1. rhombohedral ordered K0.8Na0.2At (space group R-3m), tellurium on the astatine site (Te_At) (site 2 of 3), site fraction 1/15: rVV10 total spin moment ms of the cell 1 μB, highest spin magnetic moment among all atomic sites 0.382 μB
2. MgZn5S3Te3 (space group P3m1), neutral Zn vacancy (site 1 of 5), 36-atom cell: r²SCAN (remark: doubtful) total spin moment ms of the cell 0.294 μB, highest spin magnetic moment among all atomic sites 0.053 μB